When a Ge atom occupying a C lattice site (GeC) in 4H-SiC (4H polytype, C(h) site, q = 0, defect concentration 1×10²⁰ cm⁻³) is calculated with r²SCAN + T-matrix and Boltzmann transport (remark: this method missed its lab check), the mean defect-induced phonon scattering rate at 2 THz is 0.52 ns⁻¹, the mean defect-induced phonon scattering rate at 3 THz is 4.0 ns⁻¹, the mean defect-induced phonon scattering rate at 4 THz is 28 ns⁻¹, the mean defect-induced phonon scattering rate at 6 THz is 270 ns⁻¹, the mean defect-induced phonon scattering rate at 8 THz is 100 ns⁻¹ and the mean defect-induced phonon scattering rate at 12 THz is 93 ns⁻¹.

We ran r²SCAN + T-matrix and Boltzmann transport on interstitial Na in zinc-blende GaAs (F-43m) (charge +1, no free-carrier scattering, 1e20 defects/cm³) (remark: this method missed its lab check on dopants that give free carriers; the defect's scattering is probably a little low) and found that its mean defect-induced phonon scattering rate at 0.5 THz is 0.010 ns⁻¹, its mean defect-induced phonon scattering rate at 1 THz is 0.21 ns⁻¹, its mean defect-induced phonon scattering rate at 1.5 THz is 1.6 ns⁻¹, its mean defect-induced phonon scattering rate at 2 THz is 18 ns⁻¹, its mean defect-induced phonon scattering rate at 3 THz is 65 ns⁻¹ and its mean defect-induced phonon scattering rate at 4 THz is 18 ns⁻¹.